DFT results

Formula; Case; Theory; Remark; Result
Cl diffusion along the coincidence interface between Mo (110) and the Ta-terminated (0001) face of WC-type TaN; commensurate 15:14 interface supercell, rotated 0.4°, TaN strained 1.4%/-0.7%; DFT (r2SCAN); "this method missed its lab check; an idealized interface"; "substitutional Cl energy relative to the most stable Cl site there 0.00 eV; energy difference between the Cl interstitial or interstitialcy and the most stable state of Cl there 0.76 eV"
a 4-atom W cluster on monolayer WS2; lowest form found, unreacted with the surface; r²SCAN+rVV10; "this method missed its lab check; the intact adatom is only metastable; rests on an intact structure that is metastable against reacting with the surface"; "energy released per atom when isolated adatoms aggregate into the cluster (positive if exothermic) 2.97 eV; energy to remove one atom from the cluster as an isolated adatom 5.12 eV"